Simulation summary

ωB97M-V with measured sublimation enthalpies run on reaction CoCp2(g) + 5 H2(g) → Co(s) + 2 CH3CHCH2(g) + 2 C2H4(g) (remark: this method missed its lab check) finished: heat of reaction at 298 K (ΔH) = -2.20 eV
ωB97M(2) with measured sublimation enthalpies and rev-vdW-DF2's formation energy of the solid run on the reaction Mo((CH3)3CN)2(N(CH3)2)2(g) + Si2H6(g) → MoSi2(s) + (CH3)3CNH2(g) + CH3C(CH2)CH3(g) + 2 CH3NCH2(g) + 2 H2(g) + NH3(g) (remark: the same calculation in ωB97M-V missed its lab check) finished: heat of reaction at 298 K (ΔH) = -1.08 eV
CCSD(T) with measured sublimation enthalpies run on reaction Rh(hfac)(CO)2(g) + 5/4 N2H4(g) → Rh(s) + CF3CHO(g) + 2 HCN(g) + 3 CO(g) + 1/4 N2(g) + 3 HF(g), hfac: hexafluoroacetylacetonate finished: heat of reaction at 298 K (ΔH) = 0.80 eV
CCSD(T) with measured sublimation enthalpies run on the reaction MoH2(EtCp)2(g) + 28 N2O(g) → Mo(s) + 14 CO2(g) + 10 H2(g) + 28 N2(g) finished: heat of reaction at 298 K (ΔH) = -83.43 eV
ωB97M-V with measured sublimation enthalpies run on the reaction IrCp(CO)2(g) + 2 H2O(g) → Ir(s) + 3/4 CpH(g) + 3/4 CO2(g) + 5/2 CO(g) + 9/4 H2(g) (remark: this method missed its lab check) finished: heat of reaction at 298 K (ΔH) = 1.81 eV
ωB97M(2) with measured sublimation enthalpies and rev-vdW-DF2's formation energy of the solid run on reaction Co(acac)2(g) + Al(CH3)3(g) → CoAl(s) + 9/5 CH2CCHCCH(g) + 4 CO(g) + 79/10 H2(g), acac: acetylacetonate (remark: the same calculation in ωB97M-V missed its lab check) finished: heat of reaction at 298 K (ΔH) = 11.34 eV
ωB97M(2) with measured sublimation enthalpies and rev-vdW-DF2's formation energy of the solid run on reaction 7/6 [Al(N(CH3)2)3]2(g) + TiCl4(g) → TiAl(s) + 4/3 AlCl3(g) + 7/2 HN(CH3)2(g) + 7/2 CH3NCH2(g) (remark: the same calculation in ωB97M-V missed its lab check) finished: heat of reaction at 298 K (ΔH) = 7.60 eV
CCSD(T) with measured sublimation enthalpies and rev-vdW-DF2's formation energy of the solid run on the reaction 7 Al(CH3CH(CH2)CH3)3(g) + Ti(CH3)2Cp2(g) → Al3Ti(s) + 2 Al(CH3CH(CH2)CH3)2(CH3)(g) + 2 AlCp(g) + 17 CH3C(CH2)CH3(g) + 17/2 H2(g) finished: heat of reaction at 298 K (ΔH) = 12.58 eV
ωB97M-V with measured sublimation enthalpies and rev-vdW-DF2's formation energy of the solid run on the reaction WF6(g) + 7/4 Si2H6(g) → WSi2(s) + 3/2 SiF4(g) + 21/4 H2(g) (remark: this method missed its lab check) finished: heat of reaction at 298 K (ΔH) = -7.87 eV
CCSD(T) with measured sublimation enthalpies run on reaction RuH2(PF3)4(g) → Ru(s) + 4 PF3(g) + H2(g) finished: heat of reaction at 298 K (ΔH) = 2.31 eV
CCSD(T) with measured sublimation enthalpies and rev-vdW-DF2's formation energy of the solid run on the reaction Ni(CO)4(g) + 2 SiH3N(CH3)2(g) → NiSi2(s) + 2 HN(CH3)2(g) + 4 CO(g) + 2 H2(g) finished: heat of reaction at 298 K (ΔH) = 0.94 eV
ωB97M(2) with measured sublimation enthalpies and rev-vdW-DF2's formation energy of the solid run on reaction Co(acac)2(g) + 2 SiH2Cl2(g) → CoSi2(s) + 3 C2H2(g) + 4 CO(g) + 4 H2(g) + 4 HCl(g), acac: acetylacetonate (remark: the same calculation in ωB97M-V missed its lab check) finished: heat of reaction at 298 K (ΔH) = 12.11 eV
ωB97M-V with measured sublimation enthalpies and rev-vdW-DF2's formation energy of the solid run on reaction 2 RuCl4(g) + 14 SiH3Cl(g) → Ru2Si3(s) + 11 SiCl2(g) + 21 H2(g) (remark: this method missed its lab check) finished: heat of reaction at 298 K (ΔH) = -0.39 eV
ωB97M-V with measured sublimation enthalpies and rev-vdW-DF2's formation energy of the solid run on the reaction NbI5(g) + 2 SiHCl3(g) + 9/2 H2(g) → NbSi2(s) + 6 HCl(g) + 5 HI(g) (remark: this method missed its lab check) finished: heat of reaction at 298 K (ΔH) = 4.51 eV
ωB97M-V with measured sublimation enthalpies and rev-vdW-DF2's formation energy of the solid run on formation of solid TiSi₂ from gaseous Ti(C₆H₆)₂ and Si₂H₆ with release of 2 C₆H₆(g) and 3 H₂(g) (remark: this method missed its lab check) finished: heat of reaction at 298 K (ΔH) = -3.00 eV
CCSD(T) with measured sublimation enthalpies and rev-vdW-DF2's formation energy of the solid run on reaction IrH(PF3)4(g) + 5 AlH3(N(CH3)3)(g) → IrAl(s) + 4 AlF3(g) + 5 N(CH3)3(g) + 2 H2(g) + 4 PH3(g) finished: heat of reaction at 298 K (ΔH) = -9.10 eV
ωB97M(2) with measured sublimation enthalpies and rev-vdW-DF2's formation energy of the solid run on reaction 4/3 Al(C2H5)3(g) + NiCp(NO)(g) → NiAl(s) + 1/3 AlCp(g) + 2/3 CpH(g) + 4 C2H4(g) + 5/3 H2(g) + NO(g) (remark: the same calculation in ωB97M-V missed its lab check) finished: heat of reaction at 298 K (ΔH) = 3.50 eV
ωB97M(2) with measured sublimation enthalpies and rev-vdW-DF2's formation energy of the solid run on the reaction 4/3 Al(N(CH3)2)3(g) + 1/2 [RhCl(CO)2]2(g) → RhAl(s) + 1/3 AlCl3(g) + 4 CH3NCH2(g) + 2 CO(g) + 2 H2(g) (remark: the same calculation in ωB97M-V missed its lab check) finished: heat of reaction at 298 K (ΔH) = 3.54 eV
ωB97M-V with measured sublimation enthalpies and rev-vdW-DF2's formation energy of the solid run on the reaction 2 Ni(dmap)2(g) + 2 Si2Cl6(g) → Ni2Si(s) + 4 CH3N(CH3)CH2C(CH3)O(g) + 3 SiCl4(g) + 2 H2(g), dmap: 1-dimethylamino-2-propoxide (remark: this method missed its lab check) finished: heat of reaction at 298 K (ΔH) = -0.72 eV
ωB97M-V with measured sublimation enthalpies and rev-vdW-DF2's formation energy of the solid run on the reaction PtF6(g) + 5/2 SiH3N(CH3)2(g) → PtSi(s) + 3/2 SiF4(g) + 5/2 HN(CH3)2(g) + 5/2 H2(g) (remark: this method missed its lab check) finished: heat of reaction at 298 K (ΔH) = -19.94 eV
ωB97M(2) with measured sublimation enthalpies and rev-vdW-DF2's formation energy of the solid run on reaction IrCl(CO)3(g) + SiH3CH3(g) → IrSi(s) + 3 CO(g) + H2(g) + CH3(g) + HCl(g) (remark: the same calculation in ωB97M-V missed its lab check) finished: heat of reaction at 298 K (ΔH) = 2.43 eV
ωB97M-V with measured sublimation enthalpies and rev-vdW-DF2's formation energy of the solid run on reaction Sc(acac)3(g) + 6 Al(C2H5)3(g) → Al3Sc(s) + 3 Al(C2H5)2(acac)(g) + 12 C2H4(g) + 6 H2(g), acac: acetylacetonate (remark: this method missed its lab check) finished: heat of reaction at 298 K (ΔH) = 7.82 eV
ωB97M(2) with measured sublimation enthalpies and rev-vdW-DF2's formation energy of the solid run on the reaction Ru(Me-amd)2(CO)2(g) + 1/3 Si3H8(g) → RuSi(s) + 2 CH3NCCH2(g) + 2 HCN(g) + 2 CO(g) + 13/3 H2(g), Me-amd: N,N'-dimethylacetamidinate (remark: the same calculation in ωB97M-V missed its lab check) finished: heat of reaction at 298 K (ΔH) = 6.04 eV
ωB97M-V with measured sublimation enthalpies and rev-vdW-DF2's formation energy of the solid run on reaction 3 Rh(acac)(CO)2(g) + 4 SiH3N(CH3)2(g) → Rh3Si4(s) + 4 CH3NCH2(g) + 3 CH3CCH(g) + 3 CH2CO(g) + 6 CO(g) + 13/2 H2(g) + 3 H2O(g), acac: acetylacetonate (remark: this method missed its lab check) finished: heat of reaction at 298 K (ΔH) = 9.08 eV